Computed values

compound & space group & system & theory & remark & result \\
\hline
Ru(0001), with a quarter layer of O in hcp hollows (2×2) & - & surface Ru atom (bonded to 9 Ru, and to O and C of the adsorbate; 1.2 Å below the adsorbate-free surface's top heavy atom) beside intact adsorbed COS, coverage 0.99 per nm² & r2SCAN on r2SCAN+rVV10 geometries & partly dissociated, with a bond stretched by over 18%; at best metastable, as a reacted form is lower & Ru Bader charge (ground state) 0.19 e; Q$_{Bader}$ of Ru (final state, incl. core-hole charge) -0.11 e \\
RuAl & Pm-3m, no. 221 & Al-site Ru at the (110) generalized stacking fault, at the energy maximum along the [001] slip path, & r²SCAN & this method probably overstates the magnetism & Bader charge on Ru at the site closest to the fault plane -0.03 e; nearest-neighbor distance of Ru on the site nearest the fault plane 2.46 Å; Q$_{Bader}$(Ru), far from the fault 0.07 e; distance between Ru and its closest neighboring atom, far from the fault 2.593 Å \\
single interstitial Ru atom in a-Ga$_2$O$_3$ & - & charge +2, mean over cells' lowest sites & r²SCAN & a learned potential made the glass; charge or spin leaves the guest in some cells; an electronic state is unsure & net Bader charge of Ru 1.32 e; total magnetisation 0 Bohr magnetons \\
Ru on Ta's site in amorphous Ta2N & - & mean over sites & r²SCAN & a learned potential made the glass & net Bader charge of Ru -0.23 e; atoms-in-molecules (AIM) volume of Ru 16.8 Å^3; magnetic moment of Ru 0.0 Bohr magnetons; NN distance around Ru 2.09 Å \\